Simulation summary

Compound	Symmetry	Case	Method	Result
FeCo3Ge	Cmcm	at 6 GPa	LDA	density of electronic states g(E) within roughly 0.2 eV on either side of the Fermi level 1.117 states/eV per atom; spin polarization around the Fermi energy -56.32 %; max. atomic spin moment m_s 2.580 μ_B
CaV2O6	P4/mmm	on the lattice of CaTa2O6	LDA	density of electronic states g(E) within roughly 0.2 eV on either side of the Fermi level 0.234 states/eV per atom
Fe2AuPdNi4	P4/mmm	-	r2SCAN	density of electronic states g(E) within roughly 0.2 eV on either side of the Fermi level 0.640 states/eV per atom; spin polarization around the Fermi energy -60.17 %; max. atomic spin moment m_s 3.375 μ_B; orbital moment m_orb of the most strongly magnetic element 0.059 μ_B
Hf6Sn2As	P-62m	-	r²SCAN+SOC	density of electronic states g(E) within roughly 0.2 eV on either side of the Fermi level 0.388 states/eV per atom